Simulation summary

Compound & Symmetry & Case & Method & Remark & Highest optical phonon frequency at Γ [cm⁻¹] \\
\hline
copper indium scandium oxide Cu$_{2}$InScO$_{4}$ & P-3m1 & on the lattice of Cu2InAlO4 & r2SCAN & without LO-TO splitting & 812 \\